Computed values

compound & case & method & Co Bader charge (ground state) [e] & Bader charge of Co with the core hole (hole charge included) [e] & on-site spin magnetic moment μ_s of Co (ground state, no core hole) [μ_B] & spin moment on the cobalt atom in the core-hole final state [μ_B] \\
\hline
pristine Co(0001) & surface Co atom (bonded to 9 Co, and to 2 C of the adsorbate; 0.1 Å above the adsorbate-free surface's top heavy atom) beside intact adsorbed C2H4, surface coverage 1.19 nm⁻² & r2SCAN on r2SCAN+rVV10 geometries & 0.11 & 0.01 & 1.50 & 0.30 \\